First-principles data

Compound	Space group	System	Method	Remark	Result
monoclinic TiRu2Al5	Cm	-	HSE12s	-	DOS near EF (about ±0.2 eV) 0.435 states/eV per atom
triclinic CH3F2NOS	P-1	-	rVV10	-	mean atomic volume 11.1 Å³ per atom
tetragonal Zr2PtRu3Si4	P-4m2	-	r²SCAN	-	E_form -0.78 eV per atom
Hf2Ir3Ni3	Pmmm	+1.5% biaxial strain in the (010) plane, other dimensions held	GGA-PBEsol	-	DOS near EF (about ±0.2 eV) 0.879 states/eV per atom; E_strained − E_unstrained 10.19 meV per atom; average in-plane stress (tensile positive) 7.691 GPa
tetragonal VCu8	I4/mmm	+3% [001] uniaxial strain	GGA-PBEsol	not the ground state	mean atomic volume 11.7 Å³ per atom
In4Al3P4As3	R3m	at 1.5 GPa	TASK	-	calculated minimum vertical band gap 2.067 eV
orthorhombic C6H2Br2N2O	P212121	pressurized to 2 GPa	SOGGA11	doubtful	average electron effective mass 4.89 mₑ
orthorhombic W2Si3C5	Imm2	-	GGA-PBEsol	-	E_form 0.36 eV per atom